DFT results

Task: estimate the DFT-r2SCAN result for ZnRh2O5 (space group Cmcm).
Answer: E_f -0.92 eV/atom

Q: What does r2SCAN+rVV10 give for InAlNbTe5 (space group P2, no. 3)?
A: The E_f is -0.47 eV/atom.

Q: What does DFT-r2SCAN give for Ti3Ru3OsSb2 (space group R3m, no. 160)?
A: The E_f is -0.64 eV/atom.

Task: estimate the r2SCAN+rVV10 result for SnIrTeSe6 (space group C2/m, no. 12).
Answer: E_f -0.28 eV/atom

Q: What does DFT-r2SCAN give for Zn3InAlN4 (space group Pc, no. 7)?
A: The E_f is -0.35 eV/atom.

Task: estimate the DFT-r2SCAN result for In3WN5 (space group I-42d, no. 122).
Answer: E_f -0.10 eV/atom

Q: What does r2SCAN+U give for NaSr5Ni5O15 (space group P1, no. 1)?
A: The E_f is -1.86 eV/atom.

Task: estimate the DFT-r2SCAN result for BaMgSn2Se6 (space group P-1).
Answer: E_f -0.96 eV/atom

Task: estimate the DFT-HSE06 result for Th6P5 (space group C2/m, no. 12) (no spin).
Answer: E_f -1.55 eV/atom

Task: estimate the r2SCAN+U result for LaV3O6 (space group Cmcm).
Answer: E_f -2.83 eV/atom

Task: estimate the r2SCAN+rVV10 result for SbAsO5 (space group P212121, no. 19) (no spin).
Answer: E_f -1.24 eV/atom

Task: estimate the r2SCAN+rVV10 result for Cd17Br32 (space group R-3, no. 148).
Answer: E_f -0.92 eV/atom

Task: estimate the DFT-r2SCAN result for TiGe3 (space group I4/mmm, no. 139).
Answer: E_f 0.04 eV/atom

Q: What does DFT-r2SCAN give for Mo9Si (space group P-1, no. 2)?
A: The E_f is -0.06 eV/atom.

Q: What does r2SCAN+rVV10 give for Ga2Ge3Bi5 (space group Pm)?
A: The E_f is 0.06 eV/atom.

Q: What does r2SCAN+U give for BaCrO4 (space group R-3m, no. 166) (no spin)?
A: The E_f is -2.39 eV/atom.
When BaCrO4 (Pnma) is measured, the formation enthalpy is -2.4978 eV/atom (298 K).

Task: estimate the DFT-r2SCAN result for ScHf2N (space group P2/m).
Answer: E_f -1.09 eV/atom

Task: estimate the r2SCAN+rVV10 result for CsPbBSe3 (space group Pnma, no. 62) (no spin).
Answer: E_f -0.69 eV/atom

Q: What does DFT-r2SCAN give for LiTi(CN2)2 (space group R-3m)?
A: The E_f is -0.61 eV/atom.

Q: What does r2SCAN+rVV10 give for YCuNiS4 (space group Pnma, no. 62)?
A: The E_f is -0.95 eV/atom.

Task: estimate the DFT-HSE06 result for Nb2MoO6 (space group P21/m, no. 11).
Answer: E_f -2.41 eV/atom

Q: What does r2SCAN+rVV10 give for AgInZrTe4 (space group Pm) (no spin)?
A: The E_f is -0.59 eV/atom.

Q: What does DFT-r2SCAN give for Sc2RhO5 (space group R-3m, no. 166)?
A: The E_f is -2.53 eV/atom.

Q: What does DFT-r2SCAN give for Y2ZrO5 (space group Pnma)?
A: The E_f is -3.82 eV/atom.